Computed values

Crystal & Symmetry & Method & Formation energy per atom [eV/atom] \\
\hline
MgScPdSn & F-43m & SOGGA11 & -0.68 \\
Sn3S3Se2Te & P3m1 & optPBE-vdW & -0.34 \\